Simulation summary

As dangling bond (backed by one Al, one Ga and one In) with added NH2 near the interface of Al2O3 on As-terminated In0.5Ga0.5As(001), 1.1 Å deep in In0.5Ga0.5As, interface 1, top As-terminated In0.5Ga0.5As(001)/Al2O3 interface by HSE06 (remark: one site in one model; shallow levels aren't counted; a lower structure may be missing; the passivant also bonds to other atoms) -> defect charge q stable over the whole In0.5Ga0.5As bandgap 0.00 e